How well do first-principles methods describe hexagonal BaCl2?

### Lattice constant c
| source | value | notes |
|---|---|---|
| DFT (PBEsol) | 4.582 Å | calculated |
| DFT (PBE) | 4.697 Å | calculated |
| PBE+D3(BJ) | 4.62 Å | calculated |
| DFT (r2SCAN) | 4.658 Å | calculated |
| lab | 4.675 Å | hexagonal |

### Lattice constant a
| source | value | notes |
|---|---|---|
| PBE+D3(BJ) | 8.048 Å | calculated |
| DFT (PBEsol) | 7.978 Å | calculated |
| DFT (PBE) | 8.14 Å | calculated |
| DFT (r2SCAN) | 8.105 Å | calculated |
| lab | 8.113 Å | hexagonal |